Calculated properties

crystal	symmetry	functional	result
Y2TiIr3Si4	P-4m2	r2SCAN	Re(ε) at 633 nm -4.5; dielectric loss factor ε″ at 633 nm wavelength 16
Co(AsF₃)₂(AsF₆)₂	P2₁/c	HSE06	largest absolute integrated magnetization in any Co atomic sphere 2.66 μB